Compound  Space group  System  Method  Remark  Result
gas-phase ion-pair formation e⁻ + MgH(NEt2) → Mg(NEt2)⁺ (rearranged) + H⁻ + e⁻  -  -  r2SCAN-D4//ωB97X-D3(BJ)  not checked against measurements  thermochemical threshold at 0 K 8.81 eV
monoclinic ZrO2  P21/c  C on O's site next to C on O's site, charge +1, spin 1/2, on the O site with 3 Zr at a mean 2.09 Å and the O site with 3 Zr at a mean 2.09 Å, about C1 symmetry, nucleus: Zr with 5 O at 2.09 to 2.20 Å and 2 C at 2.24 to 2.33 Å, 2.33 Å from the atom with the most spin  HSE06  hardly checked against measurements for such a metal; much of the isotropic part may be the PAW potential's error; the isotropic part is numerically unsure by about 3 MHz; the orbital term is left out, and may be large; the isotropic part lacks core polarization  ⁹¹Zr principal hyperfine coupling constant of smallest magnitude -1.69 MHz; intermediate-magnitude principal value of the ⁹¹Zr hyperfine tensor 38.9 MHz; ⁹¹Zr hyperfine interaction tensor eigenvalue of greatest magnitude 57.1 MHz
interstitial F in the subsurface of Si-terminated ZrSi2(021)  -  axes c < a < b, the most weakly bound atom of an adsorbed layer of 9.8 F atoms/nm² (6 per cell), with the others left on the surface, most stable site 2.58 to 5.16 Å deep  r2SCAN+rVV10 on rescaled rev-vdW-DF2 geometries  the same calculation in rev-vdW-DF2 missed its lab check on pure metals  energy relative to the F adatom 2.86 eV
isolated Nb adatom on Rh(110)  -  -  transition-state theory on PBEsol  the same calculation in r2SCAN+rVV10 missed its lab check on barriers; the adatom is metastable, as it's lower once it enters or rearranges the surface; the prefactor is assumed, and may be tenfold off  Γex per path for adatom exchange with a surface atom at 25 °C 790000 s⁻¹; Γex per path for adatom exchange with a surface atom at 100 °C 1.5e+07 s⁻¹; Γex per path for adatom exchange with a surface atom at 250 °C 4.2e+08 s⁻¹; Γex per path for adatom exchange with a surface atom at 400 °C 2.7e+09 s⁻¹